Simulation summary

| Compound | System | Functional | Remark | Transition-state energy (relative to the separated reactants) [eV] | Shift of the transition-state energy by the inhibitor (inhibited less uninhibited surface, each at its best site) [eV] |
|---|---|---|---|---|---|
| a-SiO2 (4.1 OH/nm²) | reaction Ru(acac)2(CO)2 → Ru(acac)2(CO)* + CO (Ru(acac)2(CO)2 = bis(acetylacetonato)dicarbonylruthenium) at a full inhibitor layer of acetic acid (bound by AcOH + OH* → C2H3O2* + H2O; 3.4 per nm²), lateral cell area: 1.45 nm² | ωB97M-V//r2SCAN+rVV10 | not checked against measurements; an unconfirmed saddle; one patch of a glass that a learned potential made; the slab has a lower form | 0.59 | 0.24 |